Computed values

- BaBi2O6(10-11) (P-31m), 11.1 Å film: r2SCAN surface energy σ 0.71 J/m^2
- CaMg5AlGa (C2/c): HSE06 DOS within ~0.4 eV of EF 0.314 states/eV per atom
- Zr6PtPd(100) (I4/mmm), 9.3 Å film: HSE12s theoretical energy band gap 0.00 eV
- RhTeBr (P21/m), sheet, 2 layers: r2SCAN+D3(BJ) average electron effective mass 0.27 m₀
- La2BiS (R-3m), Se substituting for S, 14.3% Se: rev-vdW-DF2 DOS within ~0.4 eV of EF 0.424 states/eV per atom
- Rb2KCu3As2 (R-3m), neutral vacant Rb site (VRb), 32-atom cell, from the pure elements: HSE06 (remark: doubtful: it includes the strain energy of another functional's geometry) ΔEf 1.73 eV
- CsGaSe2 (C2/c), Cl-for-Se substitution (ClSe), 1 in 16: r2SCAN+rVV10 total spin moment per cell 1 μ_B, largest local magnetic moment (spin contribution) 0.252 μ_B
- Pt2CuAl (P4/mmm), Li-for-Pt substitution (LiPt), 1 in 16: r2SCAN DOS within ~0.4 eV of EF 0.207 states/eV per atom
- MgScNi(001) (Cmcm), 5.7 Å film: r2SCAN mean nearest-neighbor separation 2.559 Å, separation of the film's two opposite outermost atomic planes 3.793 Å, minimum nearest-neighbour distance 2.477 Å
- HfAuN (I4/mmm), (100) surface, 3.9 Å film: r2SCAN mean nearest-neighbor separation 2.287 Å, separation of the film's two opposite outermost atomic planes 2.559 Å, minimum nearest-neighbour distance 1.991 Å
- Mg2PdAu4Zn (P4/mmm), neutral Pd-on-Au antisite, 32-atom cell, from the pure elements: r2SCAN+SOC (remark: doubtful: it includes the strain energy of another functional's geometry) ΔEf -0.28 eV
- K2NaMnCl6 (I4/m), neutral Cl vacancy (2-fold site), 30-atom cell: PBEsol total spin moment per cell 13 μ_B, largest local magnetic moment (spin contribution) 3.984 μ_B
- TiVSi4(001) (C2/m), 7.1 Å film: LDA work function Φ 4.63 eV
- Ca2Ir2In(100) (P4/mbm), 6.9 Å film: HSE06 DOS within ~0.2 eV of EF 0.454 states/eV per atom
- CsKAgSb(110) (Ama2), 5.1 Å film: HISS theoretical direct band gap 0.674 eV
- Sc4InC2S (P-6m2), neutral S antisite on the In site (SIn), 32-atom cell, from the pure elements: vdW-DF-C09 (remark: doubtful: it includes the strain energy of another functional's geometry) ΔEf -1.54 eV